At the r2SCAN-D4/SMD//B3LYP-D4 with 12 explicit outer waters level, the aqueous equilibrium [InF3(H2O)3] + F⁻ ⇌ [InF4(H2O)2]⁻ + H2O (remark: the same calculation in ωB97M-V/SMD missed its lab check; the method's mean absolute error on like measurements is 1.9 log units) shows a log10 of the complex formation constant at 25 °C of -2.2.
According to ωB97M-V/SMD//B3LYP-D4 with 12 explicit outer waters, the ligand-exchange equilibrium [Zn(H₂O)₆]²⁺ + C₂H₆O₂ ⇌ [Zn(C₂H₆O₂)(H₂O)₄]²⁺ + 2 H₂O in water (ligand, in any protonation state: ethylene glycol) (remark: this method missed its lab check; the method's mean absolute error on like measurements is 1.8 log units) has a log10 of the complex formation constant at 25 °C of 1.2 and a ΔrG⦵(25 °C) of -7.0 kJ mol⁻¹.
According to DLPNO-CCSD(T)/CBS//B3LYP-D4 plus ωB97M-V/SMD solvation with no outer waters, the aqueous equilibrium [Al(H2O)6]³⁺ + NO3⁻ ⇌ [Al(NO3)(H2O)5]²⁺ + H2O (ligand, in any protonation state: nitrate) (remark: the same calculation in ωB97M-V/SMD missed its lab check; the method's mean absolute error on like measurements is 9.5 log units) has a log10 of the complex formation constant at 25 °C of 3.6.
At the ωB97M-V/SMD//B3LYP-D4 with 12 explicit outer waters level, the formation of [Cu(CH₂N₅)(H₂O)] and 3 H₂O from [Cu(H₂O)₄]⁺ and CH₂N₅⁻ in aqueous solution (ligand, in any protonation state: 5-aminotetrazolate) (remark: this method missed its lab check; the method's mean absolute error on like measurements is 1.8 log units) shows a log10 of the complex formation constant at 25 °C of 5.7 and a ΔrG⦵(25 °C) of -32.5 kJ mol⁻¹.